binary-encounter-Bethe (BEB) theory on G0W0 levels//ωB97X-D3(BJ) gives gaseous Si(iPr)Cl3 (name: trichloro(isopropyl)silane) (remark: not checked against measurements) a 100 eV total electron ionisation (EI) cross-section of 20.6 Å², a 200 eV total electron ionisation (EI) cross-section of 15.9 Å², a 500 eV total electron ionisation (EI) cross-section of 9.13 Å² and a 1000 eV total electron ionisation (EI) cross-section of 5.47 Å².
binary-encounter-Bethe (BEB) theory on G0W0 levels//ωB97X-D3(BJ) predicts that gaseous BCl3(AsH3) (name: (arsine)trichloroboron) (remark: not checked against measurements) has a 100 eV total electron ionisation (EI) cross-section of 16.7 Å², a 200 eV total electron ionisation (EI) cross-section of 12.6 Å², a 500 eV total electron ionisation (EI) cross-section of 7.11 Å² and a 1000 eV total electron ionisation (EI) cross-section of 4.23 Å².
binary-encounter-Bethe (BEB) theory on G0W0 levels//ωB97X-D3(BJ) gives gaseous MoF3Cl2 (name: dichlorotrifluoromolybdenum) (remark: not checked against measurements) a 100 eV total electron ionisation (EI) cross-section of 13.9 Å², a 200 eV total electron ionisation (EI) cross-section of 11.8 Å², a 500 eV total electron ionisation (EI) cross-section of 7.35 Å² and a 1000 eV total electron ionisation (EI) cross-section of 4.56 Å².
binary-encounter-Bethe (BEB) theory on G0W0 levels//ωB97X-D3(BJ) predicts that gaseous GaH3 (name: gallium trihydride) (remark: not checked against measurements) has a 100 eV total electron ionisation (EI) cross-section of 4.41 Å², a 200 eV total electron ionisation (EI) cross-section of 3.59 Å², a 500 eV total electron ionisation (EI) cross-section of 2.29 Å² and a 1000 eV total electron ionisation (EI) cross-section of 1.48 Å².
binary-encounter-Bethe (BEB) theory on G0W0 levels//ωB97X-D3(BJ) gives gaseous ZrHCl3 (name: trichlorohydridozirconium) (remark: not checked against measurements) a 100 eV total electron ionisation (EI) cross-section of 14.0 Å², a 200 eV total electron ionisation (EI) cross-section of 10.8 Å², a 500 eV total electron ionisation (EI) cross-section of 6.23 Å² and a 1000 eV total electron ionisation (EI) cross-section of 3.74 Å².